Simulation summary

Ag2PbInBr8 (P2/m) was studied in HSE06, where its calculated electronic band gap equals 0.0 eV. Within HSE06, CaNi2Sb2 (C2/m) is found to have a calculated electronic band gap of 0.0 eV. Within r²SCAN+rVV10, ZrSeI (Pmmn) is found to have a calculated electronic band gap of 0.0 eV. Within r2SCAN, NiCo2Te4 (Fd-3m) is found to have a calculated electronic band gap of 0.0 eV. Within r²SCAN+rVV10, Sr4AlBi4 (P42/nmc) is found to have a calculated electronic band gap of 0.0 eV. BaCu2ZrS4 (I222) was studied in HSE06, where its calculated electronic band gap equals 2.1 eV. Within HSE06, C5H10N2O8Zn (P-1) is found to have a calculated electronic band gap of 5.0 eV. Within r²SCAN+rVV10, RbBaAg2Te4 (I4mm) is found to have a calculated electronic band gap of 0.0 eV. Within r²SCAN+rVV10, C24H16CoN10Se2 (P-1) is found to have a calculated electronic band gap of 1.3 eV. La3GeSb (Cmcm) was studied in r²SCAN+rVV10, where its calculated electronic band gap equals 0.0 eV. Within r2SCAN, Cd3Al2Si3O12 garnet is found to have a calculated electronic band gap of 3.9 eV. Within HSE06, C7H8N4 (P21212) is found to have a calculated electronic band gap of 5.5 eV.